Calculations on trigonal Ba2 O9 Sr1 Ti1 Zr2 (P-3m1) (on the lattice of Ba2SrZr2PbO9) with evGW@r2SCAN yield a calculated smallest direct gap of 5.031 eV.
Calculations on orthorhombic Lu2 Ni2 Zn1 (Immm) (-1.5% uniaxial strain along [100]) with PET-OMat-S (machine-learned potential) yield an energy relative to the unstrained cell of 1.102 meV/atom and a uniaxial stress, positive in tension of -1.272 GPa.
With GGA-PBEsol, we obtain for Ti3MoRu3Co (P4mm) (+3% biaxial strain in the (100) plane) a lattice constant c of 12.61 Å, a density of 8.689 g/cm³, a mean distance to the nearest neighbour of 2.632 Å, a shortest distance from Ru to its first shell of neighbours of 2.641 Å, a longest distance from Ru to its first shell of neighbours of 3.339 Å and a strain normal to the (100) plane of -2.223 %.
Calculations on cubic Rh1 Sb1 U1 (F-43m) with MACE-MPA-0 (machine-learned potential) yield a formation energy of -0.52 eV per atom.